First-principles data

We ran r²SCAN on HSE06 geometries on interstitial Fe in wurtzite GaN in P63mc (charge +3, spin 5/2, about C3v symmetry, nucleus: N with 4 Ga at 1.96 to 2.02 Å, 2.53 Å from the atom with the most spin, mean of 3 alike) and found that its quadrupole coupling eQVzz/h of ¹⁴N is -0.80 MHz and its net spin on the atom (in its Voronoi cell) is 0.082 electrons.

When interstitial C in wurtzite AlN in P63mc (charge +1, spin 1/2, about Cs symmetry, nucleus: N with 4 Al at 1.86 to 1.91 Å, 3.73 Å from the atom with the most spin, mean of 2 alike) is calculated with DD-PBE0 on HSE06 geometries (remark: the sign means little, as η is near 1), the quadrupole coupling eQVzz/h of ¹⁴N is 0.38 MHz.

We ran r²SCAN on HSE06 geometries on interstitial silicon in beta-trisilicon tetranitride in P63/m (charge -1, spin 1/2, about Cs symmetry, nucleus: N with 3 Si at 1.70 to 1.83 Å, 2.85 Å from the atom with the most spin, mean of 2 alike) and found that its quadrupole coupling eQVzz/h of ¹⁴N is -2.13 MHz and its net spin on the atom (in its Voronoi cell) is 0.049 electrons.